Computed values

Mg3PdAl3Sn2 [P-62m] by GGA-PBEsol → N(E) within ~0.4 eV of E$_F$ 0.282 states/eV per atom, maximum zone-centre vibrational frequency of the computational cell 304.2 1/cm
Mo3ReS4Se4 [P3m1], Te substituting for Se (site 3 of 4), 1 in 12 by r²SCAN (remark: doubtful: it includes the strain energy of another functional's geometry) → ΔE$_{sub}$ 0.83 eV
SrAg$_4$Ge$_2$ [P2/m], neutral O interstitial, 28-atom cell, μ$_i$ = μ$_i$(pure element) by r2SCAN+D3(BJ) (remark: doubtful: it includes the strain energy of another functional's geometry) → defect formation enthalpy ΔH$_f$ -1.79 eV
Y$_3$GaAl$_3$N$_7$ [Cm] by HSE12s → calculated band gap 3.38 eV
La$_2$O$_3$ [R$\bar{3}$c], N dopant on an O site, 1 of 18 replaced by r²SCAN → total spin magnetic moment of the cell 1 μ_B, maximum atom-resolved spin moment 0.767 μ_B
MnC4N6 [P42/mnm], P substituting for N (next to 1 C), 1 in 24 by mBEEF (remark: not the ground state) → total spin magnetic moment of the cell 20 μ_B, maximum atom-resolved spin moment 4.573 μ_B
ZrRu$_2$Si$_2$ (100) [I4/mmm], 6.1 Å slab by HISS → calculated band gap 0.00 eV
Sr$_7$PbO$_8$ [Fm$\bar{3}$m] by GW (G0W0@PBEsol) → calculated band gap 4.09 eV
CsClF$_6$ (11$\bar{2}$0) [R$\bar{3}$m], 8.6 Å slab by GGA-PBEsol → surface formation energy 0.10 J/m^2
BaCaZnN2 [I4mm] by mTASK (remark: doubtful) → average electron effective mass 0.63 mₑ
NbW4 [C2/m], (110) surface, 4.2 Å film by optB88-vdW → N(E) within ~0.2 eV of E$_F$ 0.974 states/eV per atom
RuPt$_4$Cu$_2$Al [P4/mmm], neutral Al antisite on the Cu site (next to 8 Pt and 4 Ru), 32-atom cell, μ$_i$ = μ$_i$(pure element) by r²SCAN → defect formation enthalpy ΔH$_f$ -1.98 eV
HfTiInN [P$\bar{3}$m1], Nb dopant on a Ti site, 1 of 8 replaced by GGA-PBEsol → N(E) within ~0.4 eV of E$_F$ 0.431 states/eV per atom
La3Sb [Pm-3m] by GGA-PBEsol → calculated band gap 0.00 eV
SnS$_2$ [R$\bar{3}$m], freestanding sheet, 1 monolayer by HSE06+D3 → electron affinity 4.86 eV [experiment: SnS2 (P-3m1): electron affinity 4.24 eV]
CaMoO$_4$ (110) [I4$_1$/amd], 10.4 Å slab by r²SCAN → E$_{vac}$ − E$_{VBM}$ 7.97 eV